First-principles data

r2SCAN meta-GGA predicts that the (102) surface of Li2Cu4TaVS8 [P-42m] (remark: may be polar) has a surface energy of 0.55 J/m2.
HSE06 hybrid DFT predicts that MgSi₂C₂ [#166] (temperature: 300) has a lattice thermal conductivity in its best direction at 300 K by the Boltzmann equation in HSE06 of 64.28 W/(m K), a mean lattice thermal conductivity with one isotope of each element at 300 K by the Boltzmann equation in HSE06 of 62.89 W/(m K), a share of the heat-carrying phonons' scattering that is by four-phonon collisions at 300 K by the Boltzmann equation in HSE06 of 8.0 %, a free path beyond which half of the heat is carried at 300 K by the Boltzmann equation in HSE06 of 46.5 nm, a lattice thermal conductivity along a at 300 K by the Boltzmann equation in HSE06 of 64.28 W/(m K) and a lattice thermal conductivity along b at 300 K by the Boltzmann equation in HSE06 of 64.28 W/(m K).
r2SCAN meta-GGA gives Ba2Sn [Fm-3m] (temperature: 300) a lattice thermal conductivity in its best direction at 300 K by the Boltzmann equation in r2SCAN of 2.28 W/(m K), a mean lattice thermal conductivity with one isotope of each element at 300 K by the Boltzmann equation in r2SCAN of 2.30 W/(m K), a share of the heat-carrying phonons' scattering that is by four-phonon collisions at 300 K by the Boltzmann equation in r2SCAN of 10.2 %, a free path beyond which half of the heat is carried at 300 K by the Boltzmann equation in r2SCAN of 26.6 nm, a lattice thermal conductivity along a at 300 K by the Boltzmann equation in r2SCAN of 2.28 W/(m K) and a lattice thermal conductivity along b at 300 K by the Boltzmann equation in r2SCAN of 2.28 W/(m K).
r²SCAN+U gives NiMnCr₂O₆ [#146] (temperature: 300) a share of the heat-carrying phonons' scattering that is by four-phonon collisions at 300 K by the Boltzmann equation in r2SCAN+U of 2.0 % and a free path beyond which half of the heat is carried at 300 K by the Boltzmann equation in r2SCAN+U of 90.9 nm.
r²SCAN+U predicts that antipovite (Cu₅O₂(PO₄)₂) has a lowest optical vibration at Γ of 68 cm⁻¹.
r2SCAN meta-GGA gives ErTaRu₂ [#225] (remark: 4f moments left out) a net moment of 0.00 μB/atom.
r2SCAN meta-GGA predicts that TaGeSi [#107] has a volume of 15.3 Å³/atom.
r²SCAN, from the Fermi surface predicts that Pt₂Cu₄Zn [#12] has a mean plasma frequency of 6.11 eV.
strained cells' stresses (r²SCAN+rVV10) gives LiGa₆Si [#44] a longitudinal modulus, as AMSET was given it of 107 GPa.
HSE06 hybrid DFT predicts that ZnGaGeCON [#156] has a calculated band gap of 2.11 eV.
r²SCAN+rVV10 gives WTe(10-10) surface [#176] a work function of 5.02 eV.
r²SCAN's bands fitted to HSE06's (with spin-orbit coupling) gives KAg₃Sn₄Si₆As₁₂ [#160] (temperature: 300, bands: hse06, carriers: holes, doping: 19) a band gap of the bands used, in HSE06 with spin-orbit coupling of 0.50 eV.
r2SCAN meta-GGA gives Co₂NiPt [#63] a density of 12.86 g/cm³, an energy above competing phases of -9 meV/atom, a cohesive energy of 5.06 eV/atom and a states at Fermi level of 0.61 per eV per atom.
AMSET without the carriers' screening of phonons (r²SCAN's bands fitted to HSE06's, with spin-orbit coupling) gives chalcopyrite MgSnSb₂ (temperature: 600, bands: hse06, carriers: holes, doping: 19) a mobility of holes at 600 K by AMSET of 116 cm²/(V s), a mobility of holes at 600 K by AMSET along the second-best axis of 111 cm²/(V s), a share of polar phonons in the pure crystal's scattering of holes at 600 K of 86 %, a rate at which polar phonons scatter holes in the pure crystal at 600 K of 30.2 per ps, a mobility with 10¹⁹ holes per cm³ at 600 K by AMSET of 79 cm²/(V s) and a conductivity with 10¹⁹ holes per cm³ at 600 K by AMSET of 127 S/cm.
r²SCAN+U predicts that TlVTeO₆ [#46] has a bulk modulus of 90 GPa.
r²SCAN, from the optical spectrum predicts that CaAlZr6N8 [R3m] has a plasma energy of the free electrons of 4.89 eV.
r²SCAN+U gives CoVO₄ [#109] a density of 5.22 g/cm³ and an energy above competing phases of 76 meV/atom.
r²SCAN+rVV10 gives Ba₂ErCl₇ [#14] an energy of formation of -2.92 eV/atom.
r2SCAN meta-GGA gives LiScGe(10-11) surface [#189] a surface energy of 1.33 J/m2.
Boltzmann equation in PET-OMat, on a structure that the potential relaxed and DFT didn't gives BiNiO3 [R3] (temperature: 300) a mean lattice thermal conductivity at 300 K by the Boltzmann equation in a learned potential of 4.28 W/(m K), a lattice thermal conductivity in its best direction at 300 K by the Boltzmann equation in a learned potential of 4.51 W/(m K), a lattice thermal conductivity in its worst direction at 300 K by the Boltzmann equation in a learned potential of 3.81 W/(m K), a ratio of the best direction's lattice thermal conductivity to the worst's at 300 K by the Boltzmann equation in a learned potential of 1.18, a mean lattice thermal conductivity with one isotope of each element at 300 K by the Boltzmann equation in a learned potential of 4.28 W/(m K) and a mean width of the phonons, as a share of their frequency, at 300 K by the Boltzmann equation in a learned potential of 2.88 %.
r2SCAN meta-GGA gives TiNb4W2Zn [P4mm] a density of 10.55 g/cm³, an energy above competing phases of 51 meV/atom, a cohesive energy of 6.02 eV/atom and a states at Fermi level of 1.05 per eV per atom.
r²SCAN+rVV10 predicts that cubic perovskite barium bismuth oxide(221) surface has a surface energy of 0.73 J/m2.
HSE06 hybrid DFT gives CaZr2O2N2 [Cmc21] a calculated least direct gap of 2.89 eV.
r2SCAN meta-GGA predicts that ordered Cs₂Hg₁.₅Zn₁.₅GeSe₆ [#5] has a density of 5.34 g/cm³, an energy above competing phases of 10 meV/atom and a cohesive energy of 2.75 eV/atom.
r²SCAN+rVV10 predicts that cubic BaTiO3 [Pm-3m] has a calculated band gap of 2.19 eV. In the lab, BaTiO3 (Pm-3m) shows a band gap of 3.41 eV (thermal gap from high-temperature equilibrium conductivity (above 600 C), conductivity minimum vs PO2).
r2SCAN meta-GGA predicts that Mg4NbRh5 [P4/m] has a density of 7.78 g/cm³, an energy above competing phases of 3 meV/atom, a cohesive energy of 4.64 eV/atom and a states at Fermi level of 0.36 per eV per atom.
r2SCAN meta-GGA gives Sr₂OBr₂ [#72] a density of 4.24 g/cm³, an energy above competing phases of 7 meV/atom and a cohesive energy of 4.50 eV/atom.
r2SCAN meta-GGA gives Li₂ScTiB₆ [#10] a volume of 9.9 Å³/atom.
HSE06 hybrid DFT predicts that BaAgScTe3 [Cmcm] has a calculated band gap of 1.09 eV.
r²SCAN with independent particles and G0W0's gap, where absorption reaches 1 per μm gives DyTaN₂S [#156] (remark: by direct transitions alone, 0.78 eV above the indirect gap) a photon energy at which absorption reaches 1 per μm of 2.58 eV.
r²SCAN+U+rVV10 gives V₃(O₂)F₁₃ [#2] a calculated least direct gap of 1.32 eV.
r2SCAN meta-GGA predicts that NaAgAl₃Si [#129] has a density of 3.39 g/cm³, an energy above competing phases of 14 meV/atom, a cohesive energy of 3.31 eV/atom and a states at Fermi level of 0.17 per eV per atom.